Crystal	Symmetry	System	Theory	Remark	Result	observed
W2V2S5Se3	P3m1	P substituting for S (site 1 of 5), 20% P	DFT-LDA	-	D(E) averaged from about 0.4 eV below to about 0.4 eV above EF 0.420 states/eV per atom; spin polarization P close to the Fermi level -5.27 %; total spin moment ms of the cell 0.574 μ_B; maximum local spin moment 0.646 μ_B	-
InAlO₃ (11-20) surface	R3c	thickness t = 5.1 Å	hybrid DFT (HSE06)	-	calculated bandgap 3.2 eV	-
VW₂Ge₃Si₃	I4mm	-	MACE-MPA-0 (machine-learned potential)	-	volume per atom 14 Å³/atom	-
BaPdTe	-	(110) film, about 11 Å thick (on the ordered crystal's own axes), with Ca for the outermost Ba	HISS	-	electron affinity 3.2 eV	-
SnS	Cmc21	sheet, 3 layers	rVV10	-	electron affinity 3.6 eV	SnS (Pnma): electron affinity = 3.65 eV (single crystal, 300 K, XPS and IPES)
LuBiO₄ (001) surface	P2/c	thickness t = 5.4 Å	DFT (r2SCAN)	-	electron affinity 6.0 eV	-
Ga₄Se₄TeS	Pmm2	-	PET-OMat-S+D3(BJ) (machine-learned potential)	-	heat of formation -0.5 eV/atom	-
ZnSnPSb (010) surface	Cc	thickness t = 4.2 Å	hybrid DFT (HSE06)	-	calculated bandgap 1.3 eV	-
Ti6InBi	Pm-3	neutral He interstitial, 32-atom cell, from the pure elements	hybrid DFT (HSE06)	doubtful: it includes the strain energy of another functional's geometry	ΔEf 2.6 eV	-
Mn₄Fe₃RuNi₄Ga₄	P-43m	-	DFT-LDA	-	S-wave velocity of the polycrystalline material 3.104 km/s; Debye temperature ΘD from the average sound velocity 462.2 K	-
Ba₂CaIn₂Sb₄	C2/m	neutral vacant Sb site (7-fold site), supercell of 36 atoms	HSE12s	-	D(E) averaged from about 0.4 eV below to about 0.4 eV above EF 0.189 states/eV per atom	-
Ag14GaGe	Amm2	-	TM	-	D(E) averaged from about 0.4 eV below to about 0.4 eV above EF 0.293 states/eV per atom	-
GaAlBAs3	Cm	(010) surface, 7.5 Å film	sX-LDA	-	calculated direct gap Eg,dir 1.062 eV	-
IrGeSe	-	slab cut parallel to the (001) plane, roughly 14 angstroms thick, using the ordered phase's crystallographic axes, outermost selenium atoms replaced by sulfur	DFT (r2SCAN)	-	WF 4.8 eV	-
Ag₂Zn₂AlGaSe₆	P1	-	hybrid DFT (HSE06)	-	Debye temperature ΘD from the average sound velocity 238.9 K	-
Ta₂V₃Ni	R-3m	-	DFT (r2SCAN)	-	lattice parameter a 4.902 Å; unit-cell parameter c 12.41 Å	-
Mg₂SeTe (110) surface	P4/mmm	thickness t = 8.6 Å	DFT (r2SCAN)	-	calculated direct gap Eg,dir 1.745 eV	-
TiAu₄	C2/m	Ru incorporated on the Ti sublattice, 1 in every 6 substituted	DFT (PBEsol)	doubtful: two programs disagree under PBEsol	D(E) averaged from about 0.4 eV below to about 0.4 eV above EF 0.629 states/eV per atom; total spin moment ms of the cell 2.732 μ_B; maximum local spin moment 1.515 μ_B	-
WMoCrC3	P3m1	neutral Mo vacancy, 24-atom cell	DFT (PBEsol)	doubtful: the average over energy may be far from the value at the Fermi level itself, and can even change the other way	D(E) averaged from about 0.4 eV below to about 0.4 eV above EF 0.319 states/eV per atom	-
Li₂SrSnSe₄ (100) surface	I-42m	thickness t = 10.5 Å	hybrid DFT (HSE06)	-	ionization potential 6.8 eV	-
Ca₂IrNi₄Sb₃	C222	Cu incorporated on the Ni sublattice (site 3 of 3), 1 in every 12 substituted	DFT (PBEsol)	-	substitution energy 0.3 eV	-
V₇Sn (100) surface	I4/mmm	thickness t = 10.6 Å	r²SCAN+SOC	-	WF 4.6 eV	-
Mg₅Hf₃	P4/mmm	In incorporated on the Mg sublattice (site 3 of 3), 1 in every 20 substituted	vdW-DF2	-	D(E) averaged from about 0.4 eV below to about 0.4 eV above EF 0.728 states/eV per atom	-
MgV₂P₂O₁₀	C2/m	Cr incorporated on the vanadium sublattice, 1 in every 6 substituted	DFT (PBEsol)	-	total spin moment ms of the cell 7 μ_B; maximum local spin moment 1.658 μ_B	-
Sc₄Pd₂AuIn (11-20) surface	R-3m	thickness t = 9.5 Å	DFT (r2SCAN)	-	D(E) averaged from about 0.2 eV below to about 0.2 eV above EF 0.748 states/eV per atom	-
WSeS	P-6m2	neutral W vacancy (next to 6 Se), 24-atom cell, from the pure elements	PET-OMat-S (machine-learned potential)	doubtful: it includes the strain energy of another functional's geometry	ΔEf 4.2 eV	-
La₂Fe₂GeSi	P4mm	neutral Fe-on-Ge antisite, supercell of 24 atoms	DFT (r2SCAN)	-	spin polarization P close to the Fermi level -46.00 %; maximum local spin moment 2.853 μ_B	-
Ca₂ZnGa₄Al₃	P-4m2	neutral interstitial Ga, supercell of 30 atoms	BEEF-vdW	-	D(E) averaged from about 0.4 eV below to about 0.4 eV above EF 0.279 states/eV per atom	-
MgCN2	R-3m	(11-20) surface, 9.8 Å film	DFT (r2SCAN)	-	electron affinity 1.5 eV	-
Hf₃NbMn₈	R3m	neutral vacant Mn site (site 3 of 4), vs. pure elements, 36 atoms/cell	BEEF-vdW	doubtful: it includes the strain energy of another functional's geometry	ΔEf 2.5 eV	-
ZrBi	P2₁3	neutral vacant Zr site, supercell of 32 atoms	DFT (r2SCAN)	-	D(E) averaged from about 0.4 eV below to about 0.4 eV above EF 0.535 states/eV per atom	-
PdAl2	Fm-3m	Pb substituting for Pd, 1 in 16	DFT (r2SCAN)	-	lattice parameter a 5.942 Å; average nearest-neighbor distance at the 8-coordinate dopant site 2.831 Å; relative change in volume per atom 2.069 %	-